DFT results

| Crystal | Symmetry | Case | Functional | Remark | Result | lab value |
|---|---|---|---|---|---|---|
| TaCu3 | Pmmn | - | r²SCAN | - | D_calc 11.86 g/cm³; energy above the lowest-energy combination of other phases 99 meV/atom; cohesive energy per atom 4.81 eV atom⁻¹; DOS at the Fermi level 0.29 per eV per atom | - |
| HfWSi | P-62m | (10-11) surface | r²SCAN | - | E_vac − EF 4.15 eV | - |
| Ba2WO5 | Pnma | - | r²SCAN | - | D_calc 7.28 g/cm³; energy above the lowest-energy combination of other phases -23 meV/atom; cohesive energy per atom 6.23 eV atom⁻¹ | - |
| LaGd7Ga8O24 (120) surface | Cm | - | r²SCAN | - | surface formation energy 1.35 J/m^2 | - |
| CuBi | Pmma | - | r2SCAN+rVV10 | - | bulk modulus B 48 GPa | - |
| KSr4(BO3)3 | Ama2 | - | r²SCAN | - | bulk modulus B 84 GPa | - |
| Ta10Al6B | P-31m | - | r²SCAN | - | bulk modulus B 190 GPa | - |
| YB12 | Fm-3m | - | r²SCAN | - | computed band gap Eg 0.00 eV | band gap 0 eV (a metal, no gap) |
| Zr2Cu2In (111) surface | P42/mnm | - | r²SCAN | - | surface formation energy 1.84 J/m^2 | - |
| Ag2ZnSnSe2S2 | P1 | - | HSE | - | computed band gap Eg 1.33 eV | - |
| AgCuCdSiS4 | I-4 | - | r2SCAN+rVV10 | - | D_calc 4.50 g/cm³; energy above the lowest-energy combination of other phases 10 meV/atom; cohesive energy per atom 3.81 eV atom⁻¹ | - |
| Y3GaO6 | Ia-3 | - | r²SCAN | - | formation enthalpy -3.31 eV atom⁻¹ | - |
| thortveitite-type In2Si2O7 | - | interstitial silver (Ag_i) | a hydrogen-like model (on r2SCAN's band mass) | a hydrogen-like estimate | defect donor level below the conduction band edge 0.07 eV | - |
| rocksalt TiN (100) surface | Fm-3m | - | r²SCAN | - | Ead of H using r²SCAN 0.255 eV | - |
| SrAl2S4 | Fddd | chlorine atom occupying a sulfur lattice site (Cl_S) | the study of a defect in HSE06 (with r2SCAN's lattice and size correction) | - | depth of the defect donor level from the conduction band edge (HSE06 hybrid functional) 1.12 eV; HSE06 defect acceptor level above the VBM 3.70 eV; distance of the deepest charge transition level from the closer band edge, calculated with HSE06 1.12 eV | - |
| GaGeS3 (0001) surface | P-31m | - | r2SCAN+rVV10 | - | surface formation energy 0.14 J/m^2 | - |
| CdAl4P4Se | Cm | - | r2SCAN+rVV10 | - | shear modulus 41 GPa; tensile modulus 106 GPa | - |
| Hf2Mn | Fd-3m | double counting: fixed, kelvin: 600 | r2SCAN+DMFT at 600 K with a fixed double counting, paramagnetic | - | band gap of the paramagnetic state from DMFT 0.0 eV; DMFT quasiparticle mass enhancement m*/mb 1.35; coefficient of the T-linear electronic heat capacity per formula unit in DMFT 4.8 mJ/(mol K²); largest screened local moment along one axis from paramagnetic DMFT 0.46 μB; max. local √⟨m_z²⟩ (DMFT) 2.13 μB | - |
| tetragonal In2S3 | - | - | r²SCAN | - | electron density-of-states effective mass 0.19 mₑ; hole density-of-states effective mass 4.70 mₑ; minimum energy separation to the next conduction band for states near the CBM 0.47 eV; effective electron mass mn* in the direction of lowest mass 0.19 mₑ; effective electron mass mn* in the direction of largest mass 0.22 mₑ; energy separation between the CBM and the opposite-spin conduction band edge 0.00 eV | - |
| Hf4FeBi2 | I4/mcm | - | r²SCAN | - | max. atomic moment 1.67 μB; μ_0M_s 0.10 T; magnitude of the spin polarisation of the Fermi-level density of states 11 %; energetic preference for ferromagnetism over the lowest-lying alternative ordering 8 meV per magnetic atom | - |
| Ba3InO (210) surface | Pm-3m | - | r²SCAN | - | E_vac − EF 2.27 eV | - |
| Y16Hf4N21 | P-4 | spin polarisation off | r²SCAN | - | D_calc 7.00 g/cm³; cohesive energy per atom 6.54 eV atom⁻¹; DOS at the Fermi level 0.07 per eV per atom | - |
| HfIr (110) surface | P21/m | - | r²SCAN | - | surface formation energy 2.08 J/m^2 | - |
| Bi8ScIr7O32 | P1 | - | r2SCANh | - | formation enthalpy -1.09 eV atom⁻¹ | - |